{"compound": "C at the Σ17 (410)[001] symmetric tilt grain boundary in fcc Cu", "system": "interstitial solute, 1.26×10¹⁴ atoms/cm²", "method": "r2SCAN + Landauer transport", "remark": "this method missed its lab check on pure metals' clean boundaries; may not be converged", "change in specific resistance relative to the clean grain boundary [fΩ m²]": 0.167, "resistance-area product [fΩ m²]": 0.296, "average electron reflection coefficient [%]": 25.2, "Landauer conductance per unit cross-sectional area [×10¹⁵ S/m²]": 0.8505}